DFT results

an optimally tuned hybrid (PBE-based) run on Ca₃Se₂Te (Immm) finished: tuned percentage of short-range HF exchange = 40.0 %, mean-square spread of the Wannier orbital chosen for optimal tuning = 2.91 Å²
an optimally tuned hybrid (PBE-based) run on cubic Lu₂O₃ finished: tuned percentage of short-range HF exchange = 28.6 %, mean-square spread of the Wannier orbital chosen for optimal tuning = 1.14 Å²
an optimally tuned hybrid (PBE-based) run on Hg₂Nb₂O₇ pyrochlore finished: tuned percentage of short-range HF exchange = 19.5 %, mean-square spread of the Wannier orbital chosen for optimal tuning = 1.23 Å²
an optimally tuned hybrid (PBE-based) run on AlGa₂InO₆ (Pna2₁) finished: tuned percentage of short-range HF exchange = 28.8 %, mean-square spread of the Wannier orbital chosen for optimal tuning = 0.99 Å²